{"compound": "lutetium nickel silicide (LuNi₂Si)", "space_group": "P6₃/mmc, no. 194", "method": "r2SCAN", "shear modulus μ [GPa]": 68, "E-modulus [GPa]": 173}